| compound | space group | method | formation energy from the elements [eV/atom] |
|---|---|---|---|
| InGa5NPSb4 | Pmm2 | HSE | -0.17 |